Within r2SCAN+SOC, Zn on the Hg site (ZnHg) (site 1 of 2) in triclinic MgHgSe2 [P1] (substitution level 1/8) (remark: doubtful: it includes the strain energy of another functional's geometry) is found to have a substitutional energy of -1.04 eV. Within hybrid DFT (HSE06), Ag on the Ir site (AgIr) in monoclinic Ca2La2Ir [P2/m] (substitution level 1/6) is found to have a substitutional energy of 1.98 eV. Pb substituting for Zr (site 2 of 2) in SrHfZr2N4 [R3m] (1 in 8) was studied in PET-OMat-S (machine-learned potential), where its substitutional energy equals 6.64 eV. Within hybrid DFT (HSE06), B on the Ge site (BGe) in stannite copper cadmium germanium sulfide (substitution level 1/4) (remark: doubtful: it includes the strain energy of another functional's geometry) is found to have a substitutional energy of 1.17 eV. Within hybrid DFT (HSE06), N on the C site (NC) in hexagonal La5Pb3C [P6_3/mcm] (substitution level 1/4) is found to have a substitutional energy of -2.58 eV. Ag on the Cu site (AgCu) in monoclinic La2Cu2Ga [C2/m] (substitution level 1/14) was studied in DFT (r2SCAN), where its substitutional energy equals -0.04 eV. Within PET-OMat-S+D3(BJ) (machine-learned potential), Bi on the Se site (BiSe) (site 1 of 4) in monoclinic TiSn2S2Se4 [Cm] (substitution level 1/12) is found to have a substitutional energy of 0.70 eV. Within DFT (r2SCAN), Ir substituting for Co (next to 10 Co and 2 W) in WCo8 [I4/mmm] (1 in 24) is found to have a substitutional energy of -0.34 eV.